Calculated properties

Crystal & Symmetry & Functional & Remark & Result & experiment \\
\hline
K4ZnBi2 & C2221 & r2SCAN+rVV10 & - & linear pressure coefficient of E$_g$ 137 meV/GPa; computed dE_g/d ln V -1.88 eV; computed derivative of the smallest direct gap with respect to ln V -1.97 eV; bulk modulus B 13.7 GPa & - \\
RuKCs$_2$OF$_5$ & #107 & r²SCAN & - & number of 5p electrons per cesium atom in filled states 5.9; centroid of the occupied Cs 5p PDOS (E$_{VBM}$ = 0) -7.89 eV; number of 3p electrons per potassium atom in filled states 6.0; centroid of the occupied K 3p PDOS (E$_{VBM}$ = 0) -12.89 eV; number of 4d electrons per ruthenium atom in filled states 5.8; centroid of the occupied Ru 4d PDOS (E$_{VBM}$ = 0) -3.15 eV & - \\
IrLuSi & #62 & r²SCAN & - & average partial charge on lutetium by Bader partitioning 1.67 e; average partial charge on iridium by Bader partitioning -1.83 e; average partial charge on silicon by Bader partitioning 0.16 e & - \\
MgBeB14 & Imma & r²SCAN & - & effective hole mass parallel to b 0.51 m₀; hole mass along the a-axis 0.93 m₀; hole effective mass along c 1.8 m₀ & - \\
CuCoLa$_2$ & #123 & r²SCAN & - & maximum ρλ over the transport axes 18.6 ×10⁻¹⁶ Ω m² & - \\
Ag$_3$Ba$_4$ & #166 & r²SCAN & - & plasma frequency 2.75 eV; root-mean-square Fermi velocity 3.51 ×10⁵ m/s; resistivity–mean free path product (ρλ) 24.4 ×10⁻¹⁶ Ω m²; minimum unscreened plasma frequency 2.72 eV; highest plasma frequency ω$_p$ in any direction 2.77 eV; ρλ along the most favorable axis 24.1 ×10⁻¹⁶ Ω m² & - \\
RhAgIn2 & P4/mmm & r²SCAN & - & unscreened free-carrier plasma energy ħω_p 5.77 eV; minimum unscreened plasma energy over polarizations 5.35 eV; energy of the lowest plasmon mode 11.68 eV; plasmonic figure of merit −ε′/ε″ at 633 nm 0.32; solar energy absorption of an opaque layer 37 %; visible transmittance T$_{vis}$ at a film thickness of 10 nm 30 % & - \\
W$_4$VNb & #123 & r²SCAN & - & L* (CIELAB colour) 79; a* (CIELAB colour) 1; b* (CIELAB color) 0.00; C* value in CIELAB color space 1 & - \\
CoVB$_2$ & #62 & r²SCAN & - & computed band gap 0.0 eV & - \\
Na4FePtO6 & C2 & r2SCAN+U & - & Fermi-level DOS projected onto Fe 3d orbitals (per eV per Fe atom) 0.28; Fermi-level DOS projected onto Pt 5d orbitals (per eV per Pt atom) 1.75; Fermi-level DOS projected onto O 2p orbitals (per eV per O atom) 0.62 & - \\
FeCr$_3$P$_6$O$_{24}$ & #1 & r2SCAN+U & - & Fermi-level DOS projected onto Fe 3d orbitals (per eV per Fe atom) 0.12; Fermi-level DOS projected onto Cr 3d orbitals (per eV per Cr atom) 0.58; Fermi-level DOS projected onto P 3p orbitals (per eV per P atom) 0.008; Fermi-level DOS projected onto O 2p orbitals (per eV per O atom) 0.21 & - \\
MgSc$_4$ & #139 & r²SCAN & - & volume-normalized absorption cross section of a small nanosphere in water (400–700 nm) 24 μm²/μm³; volume-normalized absorption cross section of a small nanosphere in water (700–1350 nm) 7.1 μm²/μm³ & - \\
PtCu & P-6m2 & r²SCAN & - & shear modulus of elasticity 77.1 GPa; tensile modulus 207 GPa; ν 0.34; volumetric mass density 15.7 g/cm^3; bulk modulus B 216 GPa; A$_U$ 0.68 & PtCu (rhombohedral mineral, R-3m): density = 15.63 g/cm³ (calculated from X-ray cell) \\
Al$_4$Zn$_2$Ba$_3$ & #12 & r²SCAN & - & elastic constant C$_{11}$ 60.0 GPa; elastic constant C$_{12}$ 21.1 GPa; elastic constant C$_{13}$ 23.1 GPa; elastic constant C$_{22}$ 82.1 GPa; elastic constant C$_{23}$ 10.9 GPa; elastic constant C$_{33}$ 70.4 GPa & - \\
SnH5C2PO3 & Cc & r2SCAN+rVV10 & - & average Bader volume per Sn atom 24.9 Å3; average Bader volume per H atom 6.8 Å3; average Bader volume per C atom 10.6 Å3; average Bader volume per P atom 3.4 Å3; average Bader volume per O atom 15.6 Å3 & - \\
KSbBr6 & P42/m & r2SCAN+rVV10 & - & hole effective mass in the ab plane 6.3 m₀; hole effective mass along c 1.9 m₀ & - \\
Na5TaS4Cl2 & Amm2 & r2SCAN+rVV10 & - & m$_e$* along b 1.1 m₀; electron mass parallel to the c-axis 1.2 m₀; electron m* (∥ a) 7.9 m₀ & - \\
FeTlNa$_2$F$_6$ & #146 & HSE06 & - & computed smallest direct gap 4.18 eV; computed E$_g$ (with SOC) 4.15 eV & - \\
Mn3Ga2Al & Cmmm & r²SCAN & metallic, and in good metals electrons carry most of the heat & bulk/shear modulus ratio 1.41; longitudinal elastic wave velocity (v$_l$) 5.47 km/s; v$_t$ 3.31 km/s; average elastic wave velocity v$_m$ 3.65 km/s; Debye temperature 451 K; glass limit of κ$_{lat}$ 1.2 W/mK & - \\
Sc$_6$CoI$_{10}$ & #2 & r2SCAN+rVV10 & - & formation energy per atom -1.2 eV atom⁻¹ & - \\
C14H13N5O5 & P-1 & r2SCAN+rVV10 & - & computed smallest direct gap 1.96 eV & - \\
LaAgAu2Al2 & P-3m1 & r²SCAN & - & plasma frequency 5.09 eV; root-mean-square Fermi velocity 6.65 ×10⁵ m/s; resistivity–mean free path product (ρλ) 13.7 ×10⁻¹⁶ Ω m²; minimum unscreened plasma frequency 3.03 eV; highest plasma frequency ω$_p$ in any direction 5.85 eV; ρλ along the most favorable axis 10.7 ×10⁻¹⁶ Ω m² & - \\
NiFe$_2$Ti$_3$ & #123 & r²SCAN & - & unscreened free-carrier plasma energy ħω_p 4.80 eV; minimum unscreened plasma energy over polarizations 4.44 eV; energy of the lowest plasmon mode 15.50 eV; solar energy absorption of an opaque layer 44 %; visible transmittance T$_{vis}$ at a film thickness of 10 nm 23 %; bandwidth of hyperbolic dispersion 0.00 eV & - \\
Fe$_4$YGd$_3$O$_{12}$ & #6 & r2SCAN+U & - & d$_{NN}$(Fe–O) 2.00 angstrom; d$_{NN}$(Y–O) 2.24 angstrom; d$_{NN}$(Gd–O) 2.27 angstrom & - \\
AgCu$_3$ & #129 & r²SCAN & - & Im ε$_{inter}$ at ħω = 3 eV 5.2; Im ε$_{inter}$ at ħω = 5 eV 5.4 & - \\
Bi$_2$Sr$_3$Na$_3$P & #189 & r2SCAN+rVV10 & - & ab-plane effective electron mass 0.14 m₀; electron mass parallel to the c-axis 0.13 m₀ & - \\
AuLa$_4$TeSe$_2$ & #10 & HSE06 & - & computed band gap 0.0 eV & - \\
AcCrPoO6 & P-31c & r2SCAN shifted to the HSE06 gap & - & real part of the refractive index at 589 nm with the electric field perpendicular to c 3.17; n$_c$(589 nm) 2.14 & - \\
NaSbS$_2$O$_8$ & #12 & r²SCAN & - & formation energy per atom -1.5 eV atom⁻¹ & - \\
SrHo2CuO5 & Pnma & r2SCAN+U & - & average partial charge on strontium by Bader partitioning 1.61 e; average partial charge on holmium by Bader partitioning 2.14 e; average partial charge on copper by Bader partitioning 1.07 e; average partial charge on oxygen by Bader partitioning -1.39 e & - \\
NbRb$_2$S$_3$ & #2 & r2SCAN+rVV10 & - & formation energy per atom -1.4 eV atom⁻¹ & - \\
MoFeO4 & P2_1/c, no. 14 & r2SCAN+U & - & hull distance 34 meV/atom; volumetric mass density 4.42 g/cm^3 & MoFeO4 (β (MnMoO4 type, monoclinic), C2/m): density = 4.368 g/cm³ (X-ray density) \\